{"compound": "ZnIn2Te4", "space_group": "Fd-3m", "method": "HSE06+D3", "formation energy [eV/atom]": -0.35}
{"compound": "Lu3PtAg2Al3", "space_group": "P-62m", "method": "DFT (r2SCAN)", "volume [Å³/atom]": 19.8}
{"compound": "LaBN", "space_group": "Cmcm", "method": "DFT (r2SCAN)", "volume [Å³/atom]": 14.3}
{"compound": "KMg2AlTe4", "space_group": "P3121", "method": "HSEsol", "formation energy [eV/atom]": -0.93}
{"compound": "lanthanum yttrium sulfide", "space_group": "Pnma", "method": "r2SCAN+rVV10", "density [g/cm³]": 4.64, "energy above competing phases [meV/atom]": -1, "cohesive energy [eV/atom]": 6.06}
{"compound": "CaCu2TeBr2", "space_group": "P-3m1", "method": "HSEsol", "calculated band gap [eV]": 0.00}
{"compound": "K2Pt3Ga", "space_group": "R-3m", "method": "rev-vdW-DF2", "net magnetic moment [μB/atom]": 0.00}
{"compound": "LiNbO3-type ZnSnO3", "space_group": "R3c", "method": "r2SCANh", "calculated band gap [eV]": 3.01, "measured": "band gap 3.4 eV"}
{"compound": "MgMnFeCl6", "space_group": "Pnn2", "method": "r2SCAN+U", "largest altermagnetic splitting [eV]": 0.49, "mean altermagnetic splitting [eV]": 0.073, "lead of the best altermagnetic order over the best other [meV per magnetic atom]": 0.3}
{"compound": "Mn3FeGe4", "space_group": "R3", "method": "DFT-PBE", "density [g/cm³]": 7.99, "energy above competing phases [meV/atom]": 25, "cohesive energy [eV/atom]": 4.04, "states at Fermi level [per eV per atom]": 0.45}
{"compound": "InPbBi2", "space_group": "P-6m2", "method": "DFT (r2SCAN)", "net magnetic moment [μB/atom]": 0.00}
{"compound": "NiFeF5", "space_group": "C2/m", "method": "DFT (r2SCAN)", "formation energy [eV/atom]": -2.40}
{"compound": "MgH2P2O5", "space_group": "Ama2", "method": "DFT-PBE", "volume [Å³/atom]": 27.0}
{"compound": "LiNiCoF6", "space_group": "Cmmm", "method": "r2SCAN+U", "density [g/cm³]": 4.14, "energy above competing phases [meV/atom]": 7}
{"compound": "Ca3MnN3H", "space_group": "P63/m", "method": "DFT (r2SCAN)", "largest atomic moment [μB]": 0.75, "magnetisation [T]": 0.00, "lead of parallel spins over the best other order [meV per magnetic atom]": -6}
{"compound": "MnCoAl2", "space_group": "I4/mmm", "method": "DFT (r2SCAN)", "density [g/cm³]": 5.56, "energy above competing phases [meV/atom]": 80, "cohesive energy [eV/atom]": 4.14, "states at Fermi level [per eV per atom]": 0.40}